First-principles data

| formula | space group | functional | remark | result | expt. |
|---|---|---|---|---|---|
| Mn₁₅GeO₄F₂₄ | Cm | r2SCAN+U | - | largest atomic moment 4.26 μB; magnetisation 0.00 T; lead of parallel spins over the best other order -23.1 meV per magnetic atom | - |
| Mn2Rh | I4/mmm | r2SCAN+rVV10 | - | largest atomic moment 3.76 μB; magnetisation 0.00 T; size of the spin polarisation at Fermi level 0.00 %; lead of parallel spins over the best other order -298 meV per magnetic atom | - |
| MnMo17N36 | Cm | r²SCAN | - | largest atomic moment 1.18 μB; magnetisation 0.02 T; lead of parallel spins over the best other order 1 meV per magnetic atom | - |
| Ba₃TlN | C2/m | r²SCAN | - | largest atomic moment 0.48 μB; magnetisation 0.00 T; size of the spin polarisation at Fermi level 0.00 %; lead of parallel spins over the best other order -77 meV per magnetic atom | - |
| SmCo₄Sn₆ | I-42m | r2SCAN+rVV10 | 4f moments left out | largest atomic moment 0.54 μB; magnetisation 0.11 T; size of the spin polarisation at Fermi level 8 %; lead of parallel spins over the best other order 10 meV per magnetic atom | - |
| RhZn₁₆Sn₁₅As₂₄N₈ | P1 | r²SCAN | - | largest atomic moment 0.24 μB; magnetisation 0.00 T; size of the spin polarisation at Fermi level 0.00 %; lead of parallel spins over the best other order -8 meV per magnetic atom | - |
| MnCoSn₄ | I422 | r²SCAN | - | largest atomic moment 3.27 μB; magnetisation 0.00 T; size of the spin polarisation at Fermi level 0.00 %; lead of parallel spins over the best other order -57 meV per magnetic atom | - |
| TiPtGa | P63/mmc | r²SCAN | - | largest atomic moment 0.42 μB; magnetisation 0.00 T; size of the spin polarisation at Fermi level 0.00 %; lead of parallel spins over the best other order -5 meV per magnetic atom | - |
| manganese(II) phosphate | P2₁/c | r2SCAN+rVV10 | - | largest atomic moment 4.19 μB; magnetisation 0.00 T; lead of parallel spins over the best other order -19 meV per magnetic atom | - |
| Cu16Cd7NiSn8S32 | Fmm2 | r2SCANh | the magnetic order is undecided | largest atomic moment 1.47 μB; magnetisation 0.02 T | - |
| Ba₅SrLa₂Fe₄O₁₅ | Cc | r2SCAN+U | the magnetic order is undecided | largest atomic moment 3.86 μB; magnetisation 0.27 T; lead of parallel spins over the best other order -65 meV per magnetic atom | - |
| LaZn₈Ti₇F₄₈ | R-3 | r2SCAN0 | the magnetic order is undecided | largest atomic moment 0.11 μB; magnetisation 0.01 T | - |
| Mg2Co3Si | P63/mmc | r²SCAN | - | largest atomic moment 1.67 μB; magnetisation 0.02 T; size of the spin polarisation at Fermi level 28 %; lead of parallel spins over the best other order -19 meV per magnetic atom | - |
| Gd2Al3 | R-3m | r²SCAN | - | largest atomic moment 7.43 μB; magnetisation 0.00 T; size of the spin polarisation at Fermi level 0.00 %; lead of parallel spins over the best other order -10 meV per magnetic atom | - |
| Ca₂BiCrO₆ | P2₁/c | r2SCAN+U | - | largest atomic moment 2.42 μB; magnetisation 0.00 T; lead of parallel spins over the best other order -1 meV per magnetic atom | - |
| Ti₅Al₂Sn | I4/mmm | r²SCAN | the magnetic order is undecided | largest atomic moment 0.37 μB; magnetisation 0.00 T; size of the spin polarisation at Fermi level 0.00 %; lead of parallel spins over the best other order -3 meV per magnetic atom | - |
| TmMoO₄ | C2/c | r²SCAN | 4f moments left out | largest atomic moment 0.46 μB; magnetisation 0.00 T; lead of parallel spins over the best other order -2 meV per magnetic atom | - |
| NbTeSe | R3m | r2SCAN+D4 | the magnetic order is undecided | largest atomic moment 0.52 μB; magnetisation 0.13 T; size of the spin polarisation at Fermi level 65 %; lead of parallel spins over the best other order 1 meV per magnetic atom | - |
| La₆NbO₁₂ | R-3 | r²SCAN | - | largest atomic moment 0.15 μB; magnetisation 0.04 T; size of the spin polarisation at Fermi level 100 %; lead of parallel spins over the best other order 11 meV per magnetic atom | - |
| La₂₈Pd₁₁Ge | Cm | r²SCAN | - | largest atomic moment 0.21 μB; magnetisation 0.00 T; size of the spin polarisation at Fermi level 1 % | - |
| iron(II) niobate | Pbcn | HSE06 | the magnetic order is undecided | largest atomic moment 3.49 μB; magnetisation 0.45 T; lead of parallel spins over the best other order 0.0 meV per magnetic atom | ordered moment 3.87 μB (for Fe, 4.2 K) |
| Ce4Pd3Sb8 | P-4m2 | r²SCAN | - | largest atomic moment 0.93 μB; magnetisation 0.00 T; size of the spin polarisation at Fermi level 0.00 %; lead of parallel spins over the best other order -17 meV per magnetic atom | - |
| Sr₅Cr₅O₁₄ | R-3m | r2SCAN+rVV10 | - | largest atomic moment 2.23 μB; magnetisation 0.00 T; size of the spin polarisation at Fermi level 88 %; lead of parallel spins over the best other order -84 meV per magnetic atom | - |
| Ti2S3 | C2/m | r2SCAN+rVV10 | the magnetic order is undecided | largest atomic moment 0.17 μB; magnetisation 0.00 T; size of the spin polarisation at Fermi level 0.00 %; lead of parallel spins over the best other order -1 meV per magnetic atom | - |